Simulation summary

[rev-vdW-DF2] amorphous SiO2 with 4.1 OH/nm², band of the Si-O stretch of OH bonded to Hf and Si (one mode per cell) at the reacting site before the step O-H* + (O)2HfCl2* → (O)3HfCl* + HCl (earlier: HfCl4 binds at O-H and loses Cl as HCl, then the grafted group loses Cl as HCl to another O-H), 1.5 nm² supercell (remark: such values missed their lab check in r2SCAN+rVV10; one small patch, and a learned potential made the glass): harm. freq. = 780 cm-1